First-principles data

We ran OFR2 on Pt substituting for Ni in Hf3Fe2Ni (P4/mmm) (1 in 4) (remark: doubtful: it includes the strain energy of another functional's geometry) and found that its energy of substitution is -1.09 eV.
When orthorhombic Cr4BC (No. 43) is calculated with DFT-r2SCAN, the C–neighbour distance averaged over the 10 closest atoms is 2.145 angstrom.
We ran DFT-PBEsol on the Li_Si defect in L21 MnFe2Si (1 in 8) and found that its lattice constant a is 5.514 angstrom, its mean distance between the dopant and its 8 nearest neighbours is 2.432 angstrom and its relative variation of the volume per atom is -0.344 %.
When the Vac_Rb^0 defect (5-fold site) in monoclinic RbSO2H (No. 12) (40-atom cell) is calculated with DFT-r2SCAN, the total spin magnetic moment of the cell is 1 μB and the largest local magnetic moment (spin contribution) is 0.482 μB.
We ran rVV10 on Ge substituting for Si in SiS2 (P21/c) (1 in 12) and found that its theoretical largest eigenvalue gap in the neighborhood of the Fermi level is 2.560 eV and its theoretical gap between the highest occupied and lowest unoccupied levels is 2.560 eV.
We ran DFT-HSE06 on the N_Ga^0 defect in tetragonal SrCuGaN (No. 129) (32-atom cell, from the pure elements) (remark: doubtful: it includes the strain energy of another functional's geometry) and found that its defect formation energy is 1.90 eV.
When the Au_Ir defect in tetragonal IrPt2Ni9 (No. 123) (1 in 4) is calculated with DFT-r2SCAN (remark: doubtful), the total spin magnetic moment of the cell is 36.09 μB.
When Fe substituting for In in InSiTe3 (P-31m) (1 in 6) is calculated with LDA+SOC (remark: doubtful: the moment doesn't fit the electron count, so bands are partly filled on this k-mesh), the total spin magnetic moment of the cell is 3.445 μB, the largest local magnetic moment (spin contribution) is 2.957 μB and the maximum absolute site-resolved orbital moment m_orb is 0.158 μB.
We ran DFT-PBEsol on a rhombohedral CaNbO3(11-20) slab (No. 161) (11.1 Å film) and found that its work function is 2.98 eV.
We ran DFT-PBEsol on orthorhombic NbCo6Al5 (No. 65) and found that its longitudinal sound velocity vl (polycrystalline) is 6.826 km s⁻¹, its S-wave velocity of the polycrystalline material is 3.682 km s⁻¹ and its Debye temperature derived from elastic moduli is 537.4 K.
We ran DFT-r2SCAN on triclinic Y7AuO12 (No. 1) (close pair) (remark: doubtful: two programs disagree under PBEsol) and found that its energy change ΔE on forming the pair from isolated defects is -1.592 eV.
We ran DFT (LDA) on Au5Ag4In2 (Pbam) and found that its mean density of states in a window of roughly ±0.4 eV centred on EF is 0.286 states/eV per atom.
When rhombohedral nickel stannate (No. 148) is calculated with DFT-HSE06, the net spin moment is 0.40 Bohr magnetons per atom.
We ran rVV10 on Cr2Se2ClI (Pmm2) (remark: without LO-TO splitting) and found that its maximum zone-center phonon frequency (no LO-TO splitting) is 293 cm-1.
We ran DFT (LDA) on Hg substituting for In (next to 1 As and 3 P) in In2GaP2As (Cm) (1 in 12) and found that its theoretical gap between the highest occupied and lowest unoccupied levels is 0.000 eV.
We ran DFT-HSE06 on the (001) surface of Ge3Si2 (I41/amd) (7.0 Å film, hydrogen-capped) and found that its film thickness t between the outermost non-hydrogen atom centers is 5.563 angstrom and its minimum interatomic distance excluding H atoms is 2.387 angstrom.
When CrPt3 (P63/mmc) is calculated with MACE-MPA-0 (machine-learned potential), the B0 is 231 GPa.
We ran PET-OMat-S (machine-learned potential) on Cu4Ge2S2Te3Se (P1) and found that its B0 is 56 GPa.
When hexagonal Zr3Ti2Ir3 (No. 193) is calculated with r2SCAN-L, the mean density of states in a window of roughly ±0.4 eV centred on EF is 0.992 states/eV per atom.
We ran DFT-PBEsol on hexagonal Zr6Al2P (No. 189) and found that its mean atomic volume is 19.9 A^3/atom.
We ran DFT-PBEsol on the Au_Rh^0 defect in tetragonal RhAu2Zn3 (No. 123) (24-atom cell) and found that its mean density of states in a window of roughly ±0.4 eV centred on EF is 0.291 states/eV per atom.
When Cu4Mg2SiGeSe8 (Amm2) is calculated with PET-OMAD-S+D3(BJ) (machine-learned potential), the mean atomic volume is 21.1 A^3/atom.
We ran MACE-MPA-0 (machine-learned potential) on orthorhombic ZrRh2 (No. 62) and found that its E_form is -0.76 eV per atom.
We ran DFT-PBEsol on the Lu_Np defect in tetragonal NpCuPO (No. 129) (1 in 8) and found that its lattice constant a is 3.717 angstrom, its cell parameter along the c axis is 8.040 angstrom, its mean distance between the dopant and its 4 nearest neighbours is 2.244 angstrom and its relative variation of the volume per atom is -0.313 %.
We ran DFT-PBEsol on the Cr_V defect in palmierite-type barium orthovanadate (1 in 4) and found that its energy of substitution is 2.50 eV.
We ran DFT-PBEsol on monoclinic In2AlGaS4 (No. 5) and found that its longitudinal sound velocity vl (polycrystalline) is 3.054 km s⁻¹, its S-wave velocity of the polycrystalline material is 1.620 km s⁻¹ and its Debye temperature derived from elastic moduli is 189.0 K.
We ran PET-OMat-S (machine-learned potential) on Rb2SSe2 (Cmc21) and found that its GH is 5.90 GPa, its Young's modulus E in the Hill approximation is 15.04 GPa, its ω_max(Γ) of the simulation cell is 339.2 cm-1, its Poisson's ratio (Hill) is 0.275, its longitudinal sound velocity vl (polycrystalline) is 2.373 km s⁻¹ and its S-wave velocity of the polycrystalline material is 1.322 km s⁻¹.
When a neutral Cu-on-La antisite (12-fold site) in La3PdCu3 (Imm2) (35-atom cell) is calculated with DFT-r2SCAN, the mean density of states in a window of roughly ±0.4 eV centred on EF is 0.749 states/eV per atom.
We ran DFT-r2SCAN on the Be_Si defect in tetragonal dihafnium silicide (No. 140) (1 in 8) and found that its mean density of states in a window of roughly ±0.4 eV centred on EF is 0.559 states/eV per atom.
When the (100) surface of Sr2MnO3F (P4/nmm) (3.8 Å film) is calculated with r2SCAN+rVV10 (remark: not the ground state), the largest local magnetic moment (spin contribution) is 3.288 μB.
When a rhombohedral ordered Cd0.8Hg0.2Se(11-20) slab (No. 160) (6.5 Å film) is calculated with HSEsol, the electron affinity (EA) is 4.08 eV.
When the Vac_Ga^0 defect (8-fold site) in tetragonal Mg2Ga5 (No. 139) (28-atom cell, Mg-rich) is calculated with DFT (LDA) (remark: doubtful: it includes the strain energy of another functional's geometry), the defect formation energy is 0.95 eV.